Computed values

monoclinic Zn3CdHg6S2Te8 (space group Cm) by PET-OMat-S (machine-learned potential) (remark: doubtful: the cell and its end members may not have kept one structure) -> ΔE_mix vs. R3m Cd2Hg3STe4 and R3m Zn2Hg3STe4 -11.68 meV atom⁻¹
ZnCdHg3STe4 (space group Cm) by HSE06 hybrid DFT (remark: doubtful: it includes the strain energy of another functional's geometry) -> ΔE_mix vs. R3m Cd2Hg3STe4 and R3m Zn2Hg3STe4 -1.623 meV atom⁻¹